Calculated properties

Formula  System  Functional  Shift of the vacuum level by the adsorbate (relative to the adsorbate-free surface) [eV]
ZrO2(-111) (monoclinic, clean surface)  intact adsorbed TaCl5, θ = 0.75 nm⁻²  r²SCAN on r²SCAN+rVV10 geometries  0.83